- SrAgAu₄ (space group P6̄m2): DFT (PBEsol) N(E) within ~0.4 eV of EF 0.361 states/eV per atom
- Mg2PdCu3 (space group R-3m): hybrid DFT (HSE06) N(E) within ~0.4 eV of EF 0.236 states/eV per atom
- NiIrGe2 (space group Pmc21), 1 + 1 superlattice: DFT (r2SCAN) N(E) within ~0.4 eV of EF 0.304 states/eV per atom
- Nb2B3 (space group Cmcm): DFT (r2SCAN) N(E) within ~0.4 eV of EF 0.272 states/eV per atom
- Hf₂CuPd (space group P2₁/m), 4 + 4 superlattice: hybrid DFT (HSE06) N(E) within ~0.4 eV of EF 0.434 states/eV per atom
- Sc₃TiPt₂ (space group P4/mmm): DFT (PBEsol) N(E) within ~0.4 eV of EF 0.967 states/eV per atom
- TiRhCu4 (space group F-43m): DFT (PBEsol) (remark: doubtful: the average over energy may be far from the value at the Fermi level itself, and can even change the other way) N(E) within ~0.4 eV of EF 0.633 states/eV per atom
- Ti₂Ge (space group I4/mcm): DFT (LDA) (remark: doubtful: the average over energy may be far from the value at the Fermi level itself, and can even change the other way) N(E) within ~0.4 eV of EF 0.658 states/eV per atom